Within WC, a neutral hafnium-site vacancy in MoHfC in #156 (27 atoms/cell) (remark: doubtful: the average over energy may be far from the value at the Fermi level itself, and can even change the other way) is found to have an electronic DOS in a window of about ±0.4 eV centered on the Fermi energy of 0.623 states/eV per atom.

Zinc replacing aluminum (4-fold site) in VAlC<sub>2</sub> in #156 (ε<sub>biaxial</sub> = +2%, strain plane (0001) in the ordered-cell basis, Zn doping level 12.5%) was studied in PBE, where its electronic DOS in a window of about ±0.4 eV centered on the Fermi energy equals 0.350 states/eV per atom.

A neutral vanadium-on-silicon antisite in cubic V<sub>3</sub>Si (32 atoms/cell) was studied in r2SCAN (remark: doubtful: the average over energy may be far from the value at the Fermi level itself, and can even change the other way), where its electronic DOS in a window of about ±0.4 eV centered on the Fermi energy equals 1.059 states/eV per atom.

Within PBEsol, Li<sub>3</sub>Sb in #221 is found to have an electronic DOS in a window of about ±0.4 eV centered on the Fermi energy of 0.409 states/eV per atom.

Within PBEsol, Ga<sub>3</sub>In<sub>2</sub>AlSb<sub>6</sub> in #21 is found to have an electronic DOS in a window of about ±0.4 eV centered on the Fermi energy of 0.396 states/eV per atom and an energy of mixing ΔE<sub>mix</sub> (reference states: InGaSb<sub>2</sub> and AlGaSb<sub>2</sub>, both in space group C222) of -6.447 meV/atom.

Sn<sub>3</sub>TiS<sub>4</sub>Te<sub>3</sub>Se in #8 was studied in r2SCAN, where its electronic DOS in a window of about ±0.4 eV centered on the Fermi energy equals 0.284 states/eV per atom.

Cadmium replacing magnesium (site 1 of 7) in GaMg<sub>14</sub>Ba in #38 (1 in every 28 substituted) was studied in r2SCAN, where its electronic DOS in a window of about ±0.4 eV centered on the Fermi energy equals 0.441 states/eV per atom.

Within PBE, zinc replacing palladium (site 1 of 3) in PtPdGe in #6 (Zn doping level: 16.7%) is found to have an electronic DOS in a window of about ±0.4 eV centered on the Fermi energy of 0.190 states/eV per atom.